* interstitial Ru inside the layer in free-standing monolayer 2H-WSe2: HSE06 hybrid DFT (remark: the same atoms are lower as another defect; such values missed their lab check) (0/1+) CTL above the VBM 0.21 eV, donor ionization energy (0/1+) 1.87 eV, absolute (+1/0) transition level (vacuum level = 0) -5.27 eV, acceptor ionization energy (1−/0) 1.27 eV, (1−/0) CTL below the CBM 0.81 eV, absolute (0/-1) transition level (vacuum level = 0) -4.21 eV
* interstitial H in amorphous In-Ga oxide (In:Ga = 1:1), mean over samples: HSE06 + transition-state theory with r2SCAN prefactors (remark: a learned potential made the glass; the activation energy is too high, to judge by measurements) log₁₀ D$_q$ (cm² s⁻¹), q = +1, at 100 °C -19.6, log₁₀ D$_q$ (cm² s⁻¹), q = +1, at 200 °C -15.7, log₁₀ D$_q$ (cm² s⁻¹), q = +1, at 300 °C -13.1
* bare monoclinic HfO2(001), C atom (bonded to O and 2 C, and to O of the surface) of intact adsorbed hexafluoroacetylacetone (enol), coverage 0.95 per nm²: HSE06 ΔSCF on r2SCAN+rVV10 geometries (remark: not checked against measurements; the surface is metastable, as it has a lower form; at best metastable, as a reacted form is lower; a bond of the surface opens) C 1s BE shift from the C site in an isolated Hhfac molecule coordinated to O and 2 C (adjacent non-hydrogen atoms at 1.31, 1.36 and 1.52 Å) 0.15 eV
* zircon-type HfSiO$_4$, F at the O position adjacent to Y at the Hf position, charge -1, spin 1/2, about Cs symmetry, nucleus: O with 1 Si at 1.64 Å and 2 Hf at 2.08 to 2.28 Å, 1.64 Å from the atom with the most spin, mean of 2 alike: DD-PBE0 on HSE06 geometries (remark: this charge is never the stable one) ¹⁷O A$_{iso}$ -57.9 MHz, ¹⁷O dipolar hyperfine coupling T (A∥ = a$_{iso}$ + 2T) -8.65 MHz, ¹⁷O quadrupolar coupling constant C$_Q$ 3.13 MHz, local spin population from Voronoi analysis 0.061 electrons
* monoclinic ZrO$_2$, Al at the Zr position adjacent to Hf at the Zr position, charge 0, spin 1/2, about C1 symmetry, nucleus: Al with 6 O at 1.85 to 2.11 Å, part of the defect, 2.11 Å from the atom with the most spin: DD-PBE0 on HSE06 geometries (remark: a lower, rearranged state exists) ²⁷Al nuclear quadrupole coupling constant (NQCC) 6.44 MHz, local spin population from Voronoi analysis -0.007 electrons
* t-phase ZrO$_2$ (P42/nmc) with 12.5% Al (cation-site basis) and 3.12% compensating O vacancies (O-site basis), epitaxially strained to the (001) plane of the polar phase at +2% biaxial strain, in its own lowest-energy orientation, single Zr$_{28}$Al$_4$O$_{62}$ SQS: r2SCAN+rVV10 (remark: the tetragonal cell is distorted, and is tetragonal only on average) effective coordination of Al atoms 4.2, d$_{mean}$(Al), bond length 1.821 Å, effective coordination of Zr atoms 6.2, d$_{mean}$(Zr), bond length 2.144 Å, effective coordination of O atoms 2.9, d$_{mean}$(O), bond length 2.089 Å
* Al(acac)* → Al* + acac* on the Pt(111) surface, acac: acetylacetonate: harmonic transition-state theory on RPBE//rev-vdW-DF2 log₁₀ of the forward rate constant k$_f$ (s⁻¹) at 200 °C -20.5, log₁₀ of the forward rate constant k$_f$ (s⁻¹) at 300 °C -14.7, log₁₀ of the forward rate constant k$_f$ (s⁻¹) at 400 °C -10.7, log10 of the reverse reaction rate per site in s⁻¹ at unit coverages and 300 °C 12.8
* In(C$_2$H$_5$)(CH$_3$)$_2$ + Zn(C$_2$H$_5$)$_2$ → In(C$_2$H$_5$)$_2$(CH$_3$) + Zn(C$_2$H$_5$)(CH$_3$) (gas-phase ligand exchange): r2SCAN-D4//ωB97X-D3(BJ) (remark: not checked against measurements) enthalpy change of the reaction at 298 K -4.5 kJ mol⁻¹
* α-quartz SiO$_2$, S at the O position adjacent to S at the O position, charge +1, spin 1/2, about C2 symmetry, nucleus: Si with 3 O at 1.59 to 1.60 Å and 1 S at 2.15 Å, 2.15 Å from the atom with the most spin, mean of 2 alike: HSE06 hybrid DFT (remark: the isotropic part lacks core polarization) smallest-magnitude principal value of the ²⁹Si hyperfine tensor 1.61 MHz, ²⁹Si principal hyperfine coupling constant (intermediate in magnitude) -1.63 MHz, ²⁹Si HF tensor principal value A$_{ii}$ (largest in magnitude) 2.01 MHz
* corundum (Al$_2$O$_3$), Pt in an interstitial position, charge -1, spin 1/2, about C1 symmetry, nucleus: O with 3 Al at 1.77 to 1.95 Å, 2.68 Å from the atom with the most spin: r2SCAN on HSE06 geometries (remark: this charge is never the stable one) ¹⁷O quadrupolar coupling constant C$_Q$ 1.66 MHz, local spin population from Voronoi analysis 0.019 electrons
* Al(CH$_3$)$_2$ClF(ads) → Al(CH$_3$)ClF(ads) + CH$_3$(ads) on mixed-terminated (Al/Ru) RuAl(110): harmonic transition-state theory on optB88-vdW//rev-vdW-DF2 (remark: the same calculation in rev-vdW-DF2 missed its lab check on barriers; an adsorbate has partly split; the barrier may be too low, as DFT didn't follow the whole path) log₁₀ of the forward rate constant k$_f$ (s⁻¹) at 200 °C 11.1, log₁₀ of the forward rate constant k$_f$ (s⁻¹) at 300 °C 11.5, log₁₀ of the forward rate constant k$_f$ (s⁻¹) at 400 °C 11.7
* hydroxylated hexagonal La$_2$O$_3$(0001) at a coverage of 10.0 OH per nm², band of the O-H stretch of weakly hydrogen-bonded OH bonded to three La (the higher in wavenumber of 2 such; 2 modes per cell) at the reacting site before the step O-H* + HfCl4 → O-HfCl3* + HCl, 1.2 nm² per periodic cell: DFT (PBEsol) (remark: not checked against measurements; one of several forms of this termination) infrared intensity per cell for polarization perpendicular to the surface 13 km/mol